{"formula": "wurtzite Ga0.67Sc0.33N(0001) film sandwiched between Al-terminated RhAl(001) electrodes under short-circuit conditions", "case": "8 cation planes thick, ordered alloy with zigzag chains of the rarer cation, CsCl-type RhAl strained to fit the film, abrupt single-domain model, at the interface that the polarization points toward", "xc": "r2SCAN+rVV10", "remark": "not checked against measurements", "Ga(film)–Al(electrode) contacts per unit interface area [per nm²]": 7.0, "length of the shortest contact between gallium in the film and aluminum in the electrode [Å]": 2.58, "average contact length d_avg from gallium in the film to aluminum in the electrode [Å]": 2.64, "Sc(film)–Al(electrode) contacts per unit interface area [per nm²]": 4.7, "length of the shortest contact between scandium in the film and aluminum in the electrode [Å]": 3.01, "average contact length d_avg from scandium in the film to aluminum in the electrode [Å]": 3.16}